## Ta2Pd4Au3 (C2/m, No. 12)
r²SCAN results
DOS within ~0.2 eV of E_F: 0.305 states/eV per atom

## Zr2Te (Cmcm, No. 63), under biaxial strain of -3% in the (010) plane
GGA-PBEsol results
DOS within ~0.2 eV of E_F: 0.686 states/eV per atom
strain energy per atom: 23.15 meV atom⁻¹
mean in-plane normal stress in the tension-positive convention: -6.058 GPa

## CoAgCu2Al6 (P3m1)
HSE results
DOS within ~0.2 eV of E_F: 0.149 states/eV per atom

## ErLi2Au3 (P4/mmm, No. 123), in the LaLi2Au3 lattice
PBEsol+SOC results
DOS within ~0.2 eV of E_F: 1.287 states/eV per atom
largest local magnetic moment (spin contribution): 2.303 Bohr magnetons
highest atom-resolved orbital moment m_L in absolute value: 3.586 Bohr magnetons

## D019 Ti3In (P63/mmc, No. 194), -1% [1-100] uniaxial strain
AM05 results
DOS within ~0.2 eV of E_F: 0.996 states/eV per atom

## Ti3Al (Pm-3n), on the lattice of V3Al
r2SCAN+SOC results
DOS within ~0.2 eV of E_F: 1.103 states/eV per atom

## HfTa2Ge2 (P4/mbm, No. 127), under uniaxial strain of +2% in the [110] direction, other dimensions fixed
r2SCAN+SOC results
DOS within ~0.2 eV of E_F: 0.240 states/eV per atom

## InAuAs2 (C2/m), +0.8% biaxial strain in the (001) plane
GGA-PBEsol results
DOS within ~0.2 eV of E_F: 0.245 states/eV per atom
mean Fermi velocity ⟨v_F⟩: 9.091 10⁵ m/s
strain energy per atom: 0.948 meV atom⁻¹
mean in-plane normal stress in the tension-positive convention: 0.958 GPa

## MnFeGe (Pmmn, No. 59), pressurized to 8 GPa
HSE results
DOS within ~0.2 eV of E_F: 0.404 states/eV per atom
spin polarisation near the Fermi level: -18.63 %
largest local magnetic moment (spin contribution): 3.945 Bohr magnetons

## PtCo7 (P-6m2, No. 187)
OFR2 results
DOS within ~0.2 eV of E_F: 0.812 states/eV per atom
spin polarisation near the Fermi level: -62.03 %
largest local magnetic moment (spin contribution): 1.717 Bohr magnetons

## YFe2C6 (P-31m, No. 162)
WC results
remark: doubtful: the cell's symmetry or starting geometry may have kept it from a lower structure
DOS within ~0.2 eV of E_F: 0.509 states/eV per atom

## Ba3SrAu2O (C2/m, No. 12)
GGA-PBEsol results
remark: doubtful: it relaxed to a cell whose proportions differ from the given one's by over 8%
DOS within ~0.2 eV of E_F: 0.745 states/eV per atom

## Cu2GeSTe2 (Imm2, No. 44), [100], [010] shear strain component = +2.25%
HSE results
DOS within ~0.2 eV of E_F: 0.127 states/eV per atom
strain energy per atom: 0.734 meV atom⁻¹
shear stress σ_s: 0.438 GPa

## Fe2CoNi (P4/mmm, No. 123)
WC results
DOS within ~0.2 eV of E_F: 1.176 states/eV per atom
mean Fermi velocity ⟨v_F⟩: 2.382 10⁵ m/s
spin polarisation near the Fermi level: -74.21 %
largest local magnetic moment (spin contribution): 2.656 Bohr magnetons

## Rh7Sn (Fm-3m, No. 225)
LDA+SOC results
DOS within ~0.2 eV of E_F: 1.030 states/eV per atom

## La2Cu2AlInGa4 (Pmm2, No. 25), under biaxial strain of +0.75% in the (100) plane
r²SCAN results
DOS within ~0.2 eV of E_F: 0.269 states/eV per atom
strain energy per atom: 1.179 meV atom⁻¹
mean in-plane normal stress in the tension-positive convention: 1.286 GPa

## NbCu2 (I4/mmm, No. 139)
LDA results
DOS within ~0.2 eV of E_F: 0.718 states/eV per atom
mean Fermi velocity ⟨v_F⟩: 5.638 10⁵ m/s

## TaCoIrNi (Pmmm, No. 47)
GGA-PBEsol results
DOS within ~0.2 eV of E_F: 0.630 states/eV per atom
mean Fermi velocity ⟨v_F⟩: 2.814 10⁵ m/s
spin polarisation near the Fermi level: -45.29 %
largest local magnetic moment (spin contribution): 0.524 Bohr magnetons
magnetocrystalline anisotropy energy E_MCA (positive favors an easy axis): 0.043 meV atom⁻¹
magnetocrystalline anisotropy energy density (positive for an easy axis): 0.539 MJ/m³

## NiAs-type niobium monosulfide (P63/mmc, No. 194), under uniaxial strain of -2.25% in the [11-20] direction, other dimensions fixed
r²SCAN results
DOS within ~0.2 eV of E_F: 0.641 states/eV per atom
mean Fermi velocity ⟨v_F⟩: 5.441 10⁵ m/s
strain energy per atom: 6.333 meV atom⁻¹
uniaxial stress (+ tensile, − compressive): -5.981 GPa

## SrMgIn2Ga2 (P-3m1, No. 164)
OFR2 results
DOS within ~0.2 eV of E_F: 0.471 states/eV per atom

## MgTaRu2 (P4/mmm, No. 123)
optPBE-vdW results
DOS within ~0.2 eV of E_F: 0.559 states/eV per atom
mean Fermi velocity ⟨v_F⟩: 4.673 10⁵ m/s

## Ba2Ti2O5 (Pmmm)
GGA-PBEsol results
DOS within ~0.2 eV of E_F: 0.371 states/eV per atom
largest local magnetic moment (spin contribution): 0.230 Bohr magnetons

## Nb5Se2 (I4/mmm)
LDA results
remark: doubtful
DOS within ~0.2 eV of E_F: 0.757 states/eV per atom

## Pt8Sn (I4/mmm, No. 139)
v2-sregTM results
DOS within ~0.2 eV of E_F: 0.994 states/eV per atom